At the rev-vdW-DF2//r2SCAN+rVV10 level, the etch step (*CH2)(*O)2SiF + HF(g) + NH3(g) → (*CH2)(*O)SiF2 + *OH + NH3(g) (HF breaking the Si-O back bond, with NH3 as the proton's relay; CH2 in place of one of the site's O neighbours) on single-silanol-terminated (101) surface of α-cristobalite SiO2 with a hydroxyl density of 4.9 nm⁻² (1.63 nm² cell) (remark: r2SCAN+rVV10 missed its lab check on barriers) shows a transition-state energy (relative to the separated reactants) of -0.36 eV and a reverse barrier (from an intermediate) of 0.11 eV.